Calculated properties

When an ordered monolayer of the phosphonic acid C10H6F17O3P (R-PO(OH)2 → RPO3H* + H*, R = 1H,1H,2H,2H-perfluorodecyl, H* on a surface anion) on clean anatase TiO2(101) surface is calculated with optB88-vdW on rev-vdW-DF2 geometries (remark: this kind of calculation missed its lab check), the optimal packing density among 2.07, 2.58 and 3.45 (lowest energy per molecule) is 2.58 molecules/nm².
When an ordered monolayer of the thiol C2H6S (R-SH → RS* + ½ H2, R = ethyl) on (110) face of bare molybdenum is calculated with BEEF-vdW on rev-vdW-DF2 geometries (remark: this kind of calculation missed its lab check), the optimal packing density among 3.58, 4.09 and 4.77 (lowest energy per molecule) is 3.58 molecules/nm².
When an ordered monolayer of the carboxylic acid C5H10O2 (R-COOH → RCOO* + ½ H2, R = butyl) on (100) face of bare copper is calculated with optB88-vdW on rev-vdW-DF2 geometries (remark: this kind of calculation missed its lab check), the optimal packing density among 3.94, 4.51 and 5.26 (lowest energy per molecule) is 5.26 molecules/nm².
We ran r²SCAN+rVV10 on rev-vdW-DF2 geometries on an ordered monolayer of the carboxylic acid C7H6O2 (R-COOH → RCOO* + ½ H2, R = phenyl) on bare W(110) (remark: this kind of calculation missed its lab check; at one density or more, a carboxylate has bent over, and binds through its carbon too) and found that its optimal packing density among 3.54, 4.04 and 4.72 (lowest energy per molecule) is 3.54 molecules/nm².
We ran BEEF-vdW on rev-vdW-DF2 geometries on an ordered monolayer of the amine C12H27N (R-NH2 → RNH2*, R = dodecyl) on bare monoclinic ZrO2(-111) (remark: this kind of calculation missed its lab check) and found that its preferred areal density based on per-molecule energy (2.25 versus 4.51) is 2.25 molecules/nm².
When an ordered monolayer of the phosphonic acid C12H27O3P (R-PO(OH)2 → RPO3* + H2, R = dodecyl) on (111) face of bare gold is calculated with optB88-vdW on rev-vdW-DF2 geometries (remark: this kind of calculation missed its lab check; without the herringbone reconstruction), the optimal packing density among 3.43, 3.92 and 4.58 (lowest energy per molecule) is 3.92 molecules/nm².
We ran r²SCAN+rVV10 on rev-vdW-DF2 geometries on an ordered monolayer of the phosphonic acid C8H19O3P (R-PO(OH)2 → RPO3* + H2, R = octyl) on adsorbate-free TiN(100) (remark: this kind of calculation missed its lab check) and found that its optimal packing density among 3.2, 3.74 and 4.48 (lowest energy per molecule) is 3.20 molecules/nm².
We ran optB88-vdW on rev-vdW-DF2 geometries on an ordered monolayer of the carboxylic acid C11H5F17O2 (R-COOH → RCOO* + H*, R = 1H,1H,2H,2H-perfluorodecyl, H* on a surface anion) on adsorbate-free Cu2O(111) (remark: this kind of calculation missed its lab check; a non-stoichiometric surface may be more stable; at one density or more, includes a rearrangement of the surface; at one density or more, protons moved, so the layer isn't quite the equation's product; at one density or more, the reference surface relaxed to a lower form) and found that its optimal packing density among 1.61, 2.15 and 3.23 (lowest energy per molecule) is 3.23 molecules/nm².
When an ordered monolayer of the carboxylic acid C12H24O3 (R-COOH → RCOO* + H*, R = 11-hydroxyundecyl, H* on a surface anion) on bare α-Al2O3(0001) is calculated with optB88-vdW on rev-vdW-DF2 geometries (remark: this kind of calculation missed its lab check), the optimal packing density among 2.56, 3.41 and 5.11 (lowest energy per molecule) is 3.41 molecules/nm².
We ran rev-vdW-DF2 on an ordered monolayer of the phosphonic acid C11H26NO3P (R-PO(OH)2 → RPO3H* + ½ H2, R = 11-aminoundecyl) on bare Ru(0001) (remark: this kind of calculation missed its lab check) and found that its optimal packing density among 3.17, 3.97 and 4.54 (lowest energy per molecule) is 4.54 molecules/nm².
We ran r²SCAN+rVV10 on rev-vdW-DF2 geometries on an ordered monolayer of the thiol C11H24OS (R-SH → RS* + H*, R = 11-hydroxyundecyl, H* on a surface anion) on bare monoclinic WO3(001) substrate (remark: this kind of calculation missed its lab check; at one density or more, protons moved, so the layer isn't quite the equation's product) and found that its preferred areal density based on per-molecule energy (1.84 versus 3.69) is 3.69 molecules/nm².
When an ordered monolayer of the thiol C18H38S (R-SH → RS* + H*, R = octadecyl, H* on a surface anion) on adsorbate-free GaN(10-10) is calculated with rev-vdW-DF2 (remark: this kind of calculation missed its lab check), the optimal packing density among 2.43, 3.04 and 4.06 (lowest energy per molecule) is 4.06 molecules/nm².
We ran r²SCAN+rVV10 on rev-vdW-DF2 geometries on an ordered monolayer of the carboxylic acid C19H38O2 (R-COOH → RCOO* + H*, R = octadecyl, H* on a surface anion) on bare monoclinic HfO2(-111) substrate (remark: this kind of calculation missed its lab check) and found that its preferred areal density based on per-molecule energy (2.29 versus 4.58) is 2.29 molecules/nm².
When an ordered monolayer of the amine C18H39N (R-NH2 → RNH2*, R = octadecyl) on (0001) face of bare cobalt is calculated with optB88-vdW on rev-vdW-DF2 geometries (remark: this kind of calculation missed its lab check), the optimal packing density among 3.81, 4.76 and 5.44 (lowest energy per molecule) is 4.76 molecules/nm².
When an ordered monolayer of the aminosilane C8H21NSi (O-H* + R-SiMe2(NMe2) → O-SiMe2R* + HNMe2, R = butyl) on α-quartz SiO2(0001) with a surface concentration of geminal silanols of 9.7 × 10¹⁴ cm⁻² is calculated with r²SCAN+rVV10 on rev-vdW-DF2 geometries (remark: this kind of calculation missed its lab check), the optimal packing density among 1.95, 2.44 and 3.25 (lowest energy per molecule) is 1.95 molecules/nm².
When an ordered monolayer of the thiol C8H18S (R-SH → RS* + H*, R = octyl, H* on a surface anion) on bare rutile SnO2(110) is calculated with rev-vdW-DF2 (remark: this kind of calculation missed its lab check; sensitive to the slab's thickness; at one density or more, the slab's gap closes, so charge may pass between its sides), the optimal packing density among 2.33, 3.11 and 4.66 (lowest energy per molecule) is 2.33 molecules/nm².